First-principles data

trigonal F6 K1 Mo1 Na1 (space group P-31c) by r²SCAN+U shifted to the HSE06 gap → theoretical E_onset − Eg 3.24 eV, direct absorption onset at α = 10 μm⁻¹ 5.85 eV, α_direct at λ = 589 nm 0.00 per μm, ideal solar cell efficiency for a 0.5 μm thick absorber with direct absorption only 0.5 %
tetragonal O1 Sc2 Y1 Zr1 (space group P4/mmm) by r2SCAN meta-GGA → reflectance (λ = 450 nm) 48 %, reflectance (λ = 550 nm) 47 %, reflectance (λ = 633 nm) 52 %, reflectance (λ = 650 nm) 53 %
orthorhombic In4 Ir1 La2 Rh1 (space group Amm2) by r2SCAN meta-GGA → ε′(633 nm) 5.5, imaginary part of the dielectric constant at a wavelength of 633 nm 20
monoclinic Br8 Eu1 Ga2 (space group C2/m) by r²SCAN+rVV10 → closest Ga–Br contact distance 2.30 Å, closest Eu–Br contact distance 2.98 Å
tetragonal As1 Bi1 Cs2 Sr2 (space group P4mm) by r²SCAN+rVV10 → closest Sr–As contact distance 3.15 Å, closest Sr–Bi contact distance 3.35 Å, closest Cs–Bi contact distance 3.73 Å, closest Cs–As contact distance 3.76 Å
triclinic C11H12ClF3N2O2RuS (space group P-1) by r²SCAN+rVV10 → mean N Bader volume 14.9 Å³, mean H Bader volume 6.3 Å³, mean Ru Bader volume 13.7 Å³, mean C Bader volume 9.1 Å³, mean O Bader volume 17.7 Å³, mean S Bader volume 5.1 Å³
tetragonal B4 Co4 Gd1 (space group P42/nmc) by r2SCAN meta-GGA → compression modulus 236 GPa
orthorhombic Cu1 Mn1 Sn2 Te5 (space group Cmc21) by r²SCAN+rVV10 → total magnetic moment per atom 0.34 Bohr magnetons per atom
monoclinic Ge1 O3 Sn1 (space group C2/c) by r²SCAN shifted to the HSE06 gap → theoretical E_onset − Eg 1.01 eV, direct absorption onset at α = 10 μm⁻¹ 3.86 eV, α_direct at λ = 589 nm 0.00 per μm, ideal solar cell efficiency for a 0.5 μm thick absorber with direct absorption only 1.7 %
monoclinic Ga1 Ir3 La6 (space group P21/m) by r2SCAN meta-GGA → average La Bader charge 1.27 e, average Ir Bader charge -2.01 e, average Ga Bader charge -1.58 e
orthorhombic Au1 Cs2 P1 S4 (space group Pbcm) by r²SCAN+rVV10 → principal EFG component Vzz at the P site -2.15 ×10²¹ V/m², asymmetry parameter of the electric field gradient at P 0.66
hexagonal Al9 Co2 Eu1 (space group P6/mmm) by r2SCAN meta-GGA → shear modulus of elasticity 65.8 GPa, elastic modulus 160 GPa, lateral contraction ratio ν 0.21, density 4.14 g cm⁻³, hydrostatic bulk modulus 92.3 GPa, universal anisotropic index 0.12